First-principles data

Compound; Case; Method; Remark; NQCC C_Q for ¹⁷O [MHz]
amorphous gallium-zinc oxide (5:1 Ga:Zn); "O atom (bonded to 2 Ga; to 3 Ga without the defect; 3.76 Å from the defect) at interstitial H (charge -1; as a hydroxyl; nearest metals Ga at 2.4 Å, Ga at 2.5 Å, Ga at 2.8 Å, Ga at 3.0 Å and Ga at 3.2 Å)"; HSE06 on r2SCAN geometries; "such values missed their lab check; a learned potential made the glass; metals trap two of the electrons; includes a lasting rearrangement of the glass"; -6.05